Calculated properties

| Formula | Method | Remark | Result |
|---|---|---|---|
| Pnma Co2Si (001)/P4/nmm PbBrF (001) stack | r²SCAN+rVV10 with HSE06 band edges | this method failed a lab check: a barrier's change between two metals on one substrate | φBp 2.63 eV |
| a-HfSiO4 with a Cr overlayer | r2SCAN | a learned potential made the glass; this method failed a lab check: effective work function on HfO₂ | effective gate work function φm,eff 4.167 eV |
| PdCu on CdSe(0001) | r²SCAN with HSE06 band edges | this method failed its lab check | φBn 0.43 eV; φBp 0.98 eV |
| F-43m CdSe (100) covered by I41/amd YSi2 (001) | r²SCAN+rVV10 | this method failed a lab check: work of separation | interface separation energy 1.09 J/m^2 |
| P21/m TiS3 (001) covered by P4/mbm Mo3B2 (201) | r²SCAN+rVV10 | - | shortest nearest-neighbour distance across the interface 1.80 angstrom; potential step due to the interface dipole -0.09 eV |
| Rh (111)/Ti-terminated Ti3SiC2 (0001) stack | r²SCAN+rVV10 | - | interlayer distance at the interface 2.17 angstrom |
| amorphous Y0.6Dy0.4O1.5 on 4H-SiC | r²SCAN with hybrid band edges | a learned potential made the glass; 4f levels left out | valence band offset Ev(4H-SiC) − Ev(Y0.6Dy0.4O1.5) 2.482 eV |
| P4/mmm BaNb4O6(001) on P63mc BeO(10-10) | r²SCAN+rVV10 | this method failed a lab check: work of separation | interface separation energy 1.53 J/m^2 |
| Zn0.625Hg0.375S/Ge, coherently strained to (110)-oriented Ge | HSE06 + spin-orbit coupling | - | valence band offset Ev(Hg0.375Zn0.625S) − Ev(Ge) -1.522 eV; theoretical Eg(Hg0.375Zn0.625S) 1.799 eV; theoretical Eg(Ge) 0.716 eV |
| Ga0.3125Al0.6875Sb/Al0.4375Ga0.5625As0.0625Sb0.9375, coherently strained to (001)-oriented AlSb | HSE06 + spin-orbit coupling | - | conduction band offset Ec(Al0.4375Ga0.5625As0.0625Sb0.9375) − Ec(Al0.6875Ga0.3125Sb) -0.240 eV; valence band offset Ev(Al0.6875Ga0.3125Sb) − Ev(Al0.4375Ga0.5625As0.0625Sb0.9375) -0.117 eV; theoretical Eg(Al0.6875Ga0.3125Sb) 1.348 eV; theoretical Eg(Al0.4375Ga0.5625As0.0625Sb0.9375) 0.991 eV |
| a-Al2O3 with a PtTi overlayer | r2SCAN | a learned potential made the glass; this method failed a lab check: effective work function on HfO₂ | effective gate work function φm,eff 3.979 eV |
| Sb(0001) on Ta2O5(110) (B-type pentoxide structure) | r²SCAN+rVV10 | - | interlayer distance at the interface 2.44 angstrom |